Computed values

r2SCAN meta-GGA run on AgORb (#139) finished: specific heat at constant volume at 298 K = 0.323 kJ/(kg K)
r2SCAN meta-GGA run on NdGa3(BO3)4 (R32) finished: specific heat at constant volume at 298 K = 0.528 kJ/(kg K)
r2SCAN meta-GGA run on Na4O6SbSc (#5) finished: specific heat at constant volume at 298 K = 0.673 kJ/(kg K)
r²SCAN+rVV10 run on NaSe2Tb (#166) finished: specific heat at constant volume at 298 K = 0.283 kJ/(kg K)
r²SCAN+rVV10 run on Bi4Mg5Sr (#164) finished: specific heat at constant volume at 298 K = 0.228 kJ/(kg K)
r2SCAN meta-GGA run on CaIn4MgS8 (#160) finished: specific heat at constant volume at 298 K = 0.410 kJ/(kg K)
r²SCAN+rVV10 run on ordered InAs0.75P0.25 (#215) finished: specific heat at constant volume at 298 K = 0.262 kJ/(kg K)
r2SCAN meta-GGA run on Sn2O(SO4) (P-421c) finished: specific heat at constant volume at 298 K = 0.413 kJ/(kg K)
r²SCAN+rVV10 run on AsIn3Se3 (#31) finished: specific heat at constant volume at 298 K = 0.254 kJ/(kg K)
r²SCAN+rVV10 run on ordered SnSe0.25S0.75 (#6) finished: specific heat at constant volume at 298 K = 0.293 kJ/(kg K)
r2SCAN meta-GGA run on Ag2Ga2S3Te (#5) finished: specific heat at constant volume at 298 K = 0.320 kJ/(kg K)
r2SCAN meta-GGA run on Ca2CdP2 (Cmc21) finished: specific heat at constant volume at 298 K = 0.456 kJ/(kg K)